Calculated properties

Calculations on BiO₃Sb in Pnnm, #58 with HSE06 yield a calculated single-layer band gap of 4.39 eV. With r2SCAN+rVV10 with HSE06 band edges, we obtain for a vacant cadmium site (Va_Cd) in CdMg₂Se₄Zn in I4̄2m, #121 a (-/2-) CTL above the VBM of 1.63 eV and a (-/2-) CTL below the CBM of 1.09 eV. With r2SCAN, we obtain for the (11-20) surface of AlCr3VS8 in R3m (ending in half a plane of Cr2S4 over AlCrVS4) a surface relaxation Δz of the outer Cr atoms (relative to the slab center, outward positive) of -0.51 Å and a surface relaxation Δz of the outer S atoms (relative to the slab center, outward positive) of 0.00 Å. Calculations on a (0 1 0)-oriented Ba₄O₁₀PtTi₂ surface in Cmce, #64 (BaO termination above Ti) with r2SCAN yield a surface relaxation Δz of the outer Ba atoms (relative to the slab center, outward positive) of -0.21 Å and a surface relaxation Δz of the outer O atoms (relative to the slab center, outward positive) of -0.04 Å. With RPA+ on HSE06's orbitals, we obtain for a neutral vacant fluorine site (Va_F) in CaF₂ (fluorite-type, charge state 0, unpaired electrons: 1) (remark: not checked against measurements) a formation energy with respect to 1/2 F₂ in the gas phase of 7.19 eV. Calculations on C₁₂H₁₂BIN₈Pb in P1̄, #2 with r2SCAN+rVV10 yield an energy cost of exfoliation per unit area (ΔE_exf) of 15.6 meV Å⁻², an E_exfoliation of 18 meV/atom and an IE (monolayer) of 5.02 eV. With r2SCAN+rVV10, we obtain for a (1 1 0)-oriented Se₄Sr₅Te surface in I4/m, #87 (a half layer of SrTe termination above SrSe) a γ_surf of 0.7 J/m². Calculations on a vacant sulfur site (Va_S) in SSeZn₂ in R3m, #160 (growth conditions giving the lowest defect formation energy) with r2SCAN with HSE06 band edges (remark: further charges may be stable) yield a formation energy for EF in the middle of the band gap of 2.11 eV.